Simulation summary

HSE06 ΔSCF on r2SCAN geometries run on 2H-WSe2, substitutional Nb impurity at the W site paired with a substitutional N impurity at the Se site, 2H polytype, at the measured lattice, charge 0, atom: Nb with 1 N at 2.02 Å and 5 Se at 2.58 to 2.62 Å, part of the defect (remark: such values missed their lab check, which had only other elements) finished: core-level Nb 3d binding-energy shift (relative to Nb on W's site at charge -1) = 0.60 eV